r²SCAN predicts that MgBeSe<sub>2</sub> (Cm) has an rms atomic displacement of magnesium per Cartesian direction at 0 K of 0.059 Å, an rms atomic displacement of beryllium per Cartesian direction at 0 K of 0.071 Å and an rms atomic displacement of selenium per Cartesian direction at 0 K of 0.043 Å.

When La3TaO7 (Cmcm) is measured, the band gap is 4.6 eV (orthorhombic weberite). GW (G₀W₀@r²SCAN) predicts that weberite-type La3TaO7 (Cmcm) has a computed direct gap E<sub>g</sub>^dir of 5.54 eV, a bandgap calculated with spin–orbit coupling (SOC) of 5.42 eV and a computed minimum direct band gap with spin-orbit coupling of 5.49 eV.

r²SCAN with HSE06 band edges predicts that a vacant O site (VO) in Cd<sub>2</sub>OSe (I-42d) (in the growth limit that most favours this defect) (remark: further charges may be stable) has an energy of defect formation with the Fermi level at the gap centre of -0.41 eV.

r²SCAN predicts that GdY2PdPt2In3 (Amm2) has an EFG tensor eigenvalue V<sub>zz</sub> for Pt of 40.9 ×10²¹ V/m² and a quadrupole asymmetry parameter for platinum of 0.04.

r²SCAN with HSE06 band edges gives Ho-site Zr (ZrHo) in M-type holmium tantalate (in the growth limit that most favours this defect) (remark: further charges may be stable) an energy of defect formation with the Fermi level at the gap centre of -1.04 eV.

r²SCAN predicts that SrPdCd2 (Cmcm) has a lowest plasmon excitation energy of 7.52 eV and a width of the photon-energy range with hyperbolic dispersion of 0.00 eV.

r²SCAN with spin–orbit coupling gives Fe<sub>2</sub>CoAl (Immm) a Fe orbital moment for magnetization along the b axis of 0.059 μB and a Fe orbital moment for magnetization along the c axis of 0.053 μB.

r²SCAN with HSE06 band edges gives Zr-site Al (AlZr) in pyrochlore lanthanum zirconate (in the growth limit that most favours this defect) a defect formation energy of the +2 charge state for E<sub>F</sub> at the valence band edge of -0.05 eV.

r²SCAN with spin–orbit coupling predicts that conduction-band electrons in Sr<sub>2</sub>GeSe<sub>2</sub>S<sub>2</sub> (Ama2) has an absolute Seebeck coefficient S(T = 300 K) at doping level N = 1e+21 cm⁻³ of -15 uV/K.

r²SCAN+rVV10 gives YBiTe<sub>3</sub> (R3m) a square root of the c-axis mean-square displacement (MSD) of Y at 298 K of 0.108 Å, a u<sub>rms</sub>,⊥c(Y, 298 K) of 0.094 Å, a square root of the c-axis mean-square displacement (MSD) of Bi at 298 K of 0.128 Å, a u<sub>rms</sub>,⊥c(Bi, 298 K) of 0.109 Å, a square root of the c-axis mean-square displacement (MSD) of Te at 298 K of 0.108 Å and a u<sub>rms</sub>,⊥c(Te, 298 K) of 0.102 Å.

r²SCAN predicts that Fe2AlSi (P4/mmm) has a minimum unscreened plasma energy over polarizations of 4.80 eV, a lowest plasmon excitation energy of 23.10 eV and a width of the photon-energy range with hyperbolic dispersion of 0.00 eV.

r²SCAN with spin–orbit coupling predicts that TlBiMnF<sub>6</sub> (P-31c) has a Mn orbital moment for magnetization along the c axis of 0.003 μB and an orbital magnetic moment of manganese with spins along [1 −1 0] of 0.004 μB.

r²SCAN with HSE06 band edges predicts that Ag-site Cd (CdAg) in monoclinic silver carbonate (Δμ from equilibrium with the host's decomposition products) has a defect formation energy of the +1 charge state for E<sub>F</sub> at the valence band edge of 0.41 eV.

r²SCAN with spin–orbit coupling predicts that C<sub>8</sub>H<sub>16</sub>Au<sub>2</sub>N<sub>8</sub>Zn (C2/m) has a thermopower of the undoped material at 900 K assuming DOS-proportional scattering of -29 uV/K.

r²SCAN+rVV10 gives a CuAl(11-2)/Ba<sub>3</sub>P<sub>14</sub>(011) junction (remark: this method failed a lab check: work of separation) a work of separation of 0.71 J m-2.

r²SCAN predicts that Sr6NiCu (P-31c) has a mean atoms-in-molecules (AIM) charge on Sr of 0.87 e, a mean atoms-in-molecules (AIM) charge on Ni of -2.82 e and a mean atoms-in-molecules (AIM) charge on Cu of -2.38 e.